DFT results

TiSi2 [Cmcm], Ti migration by the vacancy mechanism, self-diffusion, axes a < c < b, rich limits set by the pure elements or spontaneous vacancies, ignoring other compounds
functional: optB86b-vdW on r2SCAN geometries
remark: the same calculation in r2SCAN missed its lab check; an upper bound; diffusion in real samples may be far faster
diffusion activation energy at the equilibrium vacancy concentration under Ti-rich conditions: 8.14 eV
diffusion activation energy at the equilibrium vacancy concentration under Si-rich conditions: 6.44 eV

the gas-phase ligand exchange Ti(CH3CH(CH3)O)4 + Al(CH3)3 → Ti(CH3CH(CH3)O)3(CH3) + Al(CH3CH(CH3)O)(CH3)2
functional: collision-limit rate theory on PW6B95-D3(BJ)//ωB97X-D3(BJ)
remark: not checked against measurements; no saddle was found, and the real rate may be far lower; the pair may be trapped as a complex
upper bound on log10 k_HPL at 100 °C (k in cm³/molecule/s): -10.3
upper bound on log10 k_HPL at 200 °C (k in cm³/molecule/s): -10.0
upper bound on log10 k_HPL at 300 °C (k in cm³/molecule/s): -9.7
upper bound on log10 k_HPL at 400 °C (k in cm³/molecule/s): -9.6

N* on Si/Ti-terminated TiSi(210), axes b < c < a, the most weakly bound atom of an adsorbed layer of 5.1 N atoms/nm² (5 per cell), with the others left on the surface, most stable site
functional: rev-vdW-DF2
N vibrational frequency (lowest of three modes, frozen lattice): 302 cm^-1
frequency ν of the second stiffest of the three localized N modes with the host held fixed: 368 cm^-1
N vibrational frequency (highest of three modes, frozen lattice): 758 cm^-1

Si2N2O [#36], F substituting for O, net spin 1 μB at charge 0 and 0 μB at charge -1, in a metastable form at charge -1
functional: DFT (r2SCAN)
remark: one charge is never the lowest (negative U); such values missed their lab check
luminescence band width at 0 K for capture of a hole by the defect with charge -1: 0.64 eV

amorphous InGaZnO_x (In/Ga/Zn molar ratio 1/3/6), Ga atom (neighbours O at 1.82, 1.84, 1.85 and 1.88 Å; nearest metal Zn at 2.84 Å; 3.35 Å from the defect) at an O vacancy (charge +2; the missing O was bonded to 1 Ga and 3 Zn; nearest metals Zn at 2.2 Å, Ga at 2.3 Å, Zn at 2.5 Å, Zn at 2.6 Å and Ga at 3.1 Å)
functional: LAK on r2SCAN geometries
remark: such values missed their lab check; a learned potential made the glass; includes a lasting rearrangement of the glass
gallium-71 quadrupolar coupling C_Q: 17.9 MHz
quadrupole asymmetry parameter η: 0.74

amorphous In-Ga oxide (In:Ga = 1:5), H atom (neighbours Ga at 1.74 Å (which has 4 O), In at 1.99 Å (5 O); nearest O at 2.48 and 2.48 Å) at an O vacancy holding two H (charge 0; as two H on metals; the missing O was bonded to 1 In and 2 Ga; nearest metals Ga at 2.0 Å, In at 2.0 Å, Ga at 2.4 Å, Ga at 3.0 Å and Ga at 3.2 Å)
functional: LAK on r2SCAN geometries
remark: such values missed their lab check, which had only other elements; a learned potential made the glass
C_Q (e²qQ/h) of ²H: 0.040 MHz
quadrupole asymmetry parameter η: 0.84

amorphous gallium zinc oxide with an atomic Ga:Zn ratio of 1:5, Zn atom (bonded to 4 O; 2.69 Å from the defect) at an O vacancy holding one H (charge +1; as H on metal; the missing O was bonded to 5 Zn; nearest metals Zn at 1.9 Å, Zn at 2.3 Å, Zn at 2.3 Å, Zn at 2.4 Å and Zn at 2.7 Å)
functional: DFT (r2SCAN)
remark: not checked against measurements; a learned potential made the glass; without the cell's charged background, about 0.2 eV higher per unit of positive charge; with the core hole its sign may differ
initial-state Zn 1s core-level binding energy shift relative to the Zn average in the defect-free film: 0.72 eV
initial-state Zn 1s core-level binding energy shift relative to the same atom in the defect-free structure: 0.31 eV

HfSi2 [#63], free-standing [100] nanowire (d = 0.92 nm), 15 atoms per repeat, as Hf5Si10
functional: DFT (r2SCAN)
remark: partly reconstructed from the ideal cut; magnetic here, unlike the bulk, perhaps spuriously
average bond length change upon relaxation from the ideal cut: -1.9 %
largest center-to-center distance between atoms across the nanowire: 7.9 angstrom